DFT results

DD-PBE0 on HSE06 geometries run on monoclinic HfO2 in P21/c, C on O's site next to Zr on Hf's site, charge +3, spin 1/2, on the O site with 3 Hf at a mean 2.08 Å, about C1 symmetry, nucleus: Hf with 7 O at 2.07 to 2.20 Å, 2.91 Å from the atom with the most spin (remark: the isotropic part lacks core polarization) finished: isotropic ¹⁷⁷Hf hyperfine coupling a = 15.1 MHz, axial ¹⁷⁷Hf hyperfine coupling b (A∥ = a + 2b) = 1.78 MHz
DD-PBE0 on HSE06 geometries run on ordered Hf0.5Zr0.5O2 in Pc, La-La pair (LaZr–LaZr), polar orthorhombic phase, Hf and Zr in alternate (001) planes, charge -1, spin 1/2, about C1 symmetry, nucleus: Hf with 7 O at 2.00 to 2.36 Å, 2.08 Å from the atom with the most spin (remark: this charge is never the stable one; the isotropic part lacks core polarization) finished: isotropic ¹⁷⁷Hf hyperfine coupling a = -21.8 MHz, axial ¹⁷⁷Hf hyperfine coupling b (A∥ = a + 2b) = -0.92 MHz